Computed values

MoF(ads) + H(ads) → Mo(ads) + HF(ads) on Si-terminated tetragonal MoSi2(112) by rev-vdW-DF2 (remark: this method missed its lab check; the saddle is only one stage's, and another may be higher; DFT didn't follow the whole path; the top lies below the separated reactants or products) -> reaction barrier referenced to the separately adsorbed reactants 2.03 eV
reaction Ir(cod)* + O* → Ir(cyclo[CCH2CH2CHCHCH2CH2CH])* + OH* on Ir(211), cod: 1,5-cyclooctadiene by optB88-vdW//rev-vdW-DF2 (remark: the same calculation in rev-vdW-DF2 missed its lab check) -> reaction barrier referenced to the separately adsorbed reactants 1.21 eV
reaction Mo(EtCp)2* + O* → Mo(cyclo[C(CHCH3)CHCHCHCH])(EtCp)* + OH* on Mo(110) by r2SCAN+rVV10//rev-vdW-DF2 (remark: the same calculation in rev-vdW-DF2 missed its lab check; the barrier may be too low, as DFT didn't follow the whole path) -> reaction barrier referenced to the separately adsorbed reactants 2.13 eV
conversion of adsorbed CH2CHCHCH2 and adsorbed oxygen into adsorbed CH2CHCHCH and adsorbed OH on Ru(10-11) by r2SCAN+rVV10//rev-vdW-DF2 (remark: the same calculation in rev-vdW-DF2 missed its lab check) -> reaction barrier referenced to the separately adsorbed reactants 1.45 eV
reaction of adsorbed N,N'-dimethylacetamidinate with adsorbed H2O2 to give adsorbed N,N'-dimethylacetamidine and adsorbed OOH on Rh(111), HMe-amd: N,N'-dimethylacetamidine, Me-amd: N,N'-dimethylacetamidinate by r2SCAN+rVV10//rev-vdW-DF2 (remark: the same calculation in rev-vdW-DF2 missed its lab check; the slab's lower magnetic state isn't used; further bonds break past the saddle; the top lies below the separated reactants or products) -> reaction barrier referenced to the separately adsorbed reactants -0.03 eV
the reaction Ti(N(CH3)2)2Cl2* + AlCl2* → Ti(N(CH3)2)2Cl* + AlCl3* on Al-terminated Al3Ti(110) by rev-vdW-DF2 (remark: this method missed its lab check) -> reaction barrier referenced to the separately adsorbed reactants 0.46 eV
ε-TaN(10-11) surface reaction Ta(NH)Br3(ad) + H(ad) → Ta(NH)Br2(ad) + HBr(ad) (N termination) by optB88-vdW//rev-vdW-DF2 (remark: the same calculation in rev-vdW-DF2 missed its lab check; the path may rise further; only an estimate, as no saddle converged) -> reaction barrier referenced to the separately adsorbed reactants 4.54 eV
Ti(NH)F2* + H* → Ti(NH)F* + HF* step on the (100) surface of TiN with mixed N/Ti termination by rev-vdW-DF2 (remark: this method missed its lab check; freeing the products takes more than this barrier; a reactant or product has no intact minimum) -> reaction barrier referenced to the separately adsorbed reactants 1.88 eV
adsorbed SiH4 + adsorbed Br → adsorbed SiH3 + adsorbed HBr on Si-terminated C54-TiSi2(111) by RPBE//rev-vdW-DF2 (remark: a pose with a barely broken bond is lower) -> reaction barrier referenced to the separately adsorbed reactants 1.17 eV
elementary step IrCl(CO)3* + AlI2* → Ir(CO)3* + AlClI2* on Al/Ir-terminated IrAl(110) by rev-vdW-DF2 (remark: this method missed its lab check; only an estimate, as no saddle converged; the top lies below the separated reactants or products) -> reaction barrier referenced to the separately adsorbed reactants -0.14 eV
surface reaction NH3_ads + F_ads → NH2_ads + HF_ads on Si-terminated CoSi2(111) by optB88-vdW//rev-vdW-DF2 (remark: the same calculation in rev-vdW-DF2 missed its lab check; a lower minimum lies just before the saddle) -> reaction barrier referenced to the separately adsorbed reactants 1.24 eV
the reaction Ru(EtCp)* + H* → Ru* + EtCpH* on Ru/Si-terminated CsCl-type RuSi(110), EtCpH: 1-ethylcyclopentadiene by r2SCAN+rVV10//rev-vdW-DF2 (remark: the same calculation in rev-vdW-DF2 missed its lab check; the saddle has no imaginary mode on a rigid slab; close to its periodic image, so may depend on the cell's size; the saddle is only one stage's, and another may be higher; the barrier may be too low, as DFT didn't follow the whole path; DFT didn't follow the whole path) -> reaction barrier referenced to the separately adsorbed reactants 2.73 eV
the reaction WO(OH)* + H* → WO* + H2O* on W(110) by rev-vdW-DF2 (remark: this method missed its lab check; the saddle is only one stage's, and another may be higher; DFT didn't follow the whole path) -> reaction barrier referenced to the separately adsorbed reactants 2.44 eV
reaction Mo((CH3)3CNH)N* + H* → MoN* + (CH3)3CNH2* on Mo/N-terminated β-Mo2N(001) by r2SCAN+rVV10//rev-vdW-DF2 (remark: the same calculation in rev-vdW-DF2 missed its lab check; the saddle is only one stage's, and another may be higher; DFT didn't follow the whole path) -> reaction barrier referenced to the separately adsorbed reactants 2.10 eV
surface reaction H2O_ads + I_ads → HI_ads + OH_ads on Al-terminated Al3Ta(110) by optB88-vdW//rev-vdW-DF2 (remark: the same calculation in rev-vdW-DF2 missed its lab check; a lower minimum lies just before the saddle) -> reaction barrier referenced to the separately adsorbed reactants 0.52 eV
reaction of adsorbed N,N'-diisopropylacetamidinate with adsorbed HCOOH to give adsorbed N,N'-diisopropylacetamidine and adsorbed HCOO on Cu(111), HiPr-amd: N,N'-diisopropylacetamidine, iPr-amd: N,N'-diisopropylacetamidinate by rev-vdW-DF2 (remark: this method missed its lab check) -> reaction barrier referenced to the separately adsorbed reactants 0.11 eV
Br* + SiH4* → HBr* + SiH3* on Si-terminated tetragonal WSi2(112) by r2SCAN+rVV10//rev-vdW-DF2 (remark: the same calculation in rev-vdW-DF2 missed its lab check) -> reaction barrier referenced to the separately adsorbed reactants 1.38 eV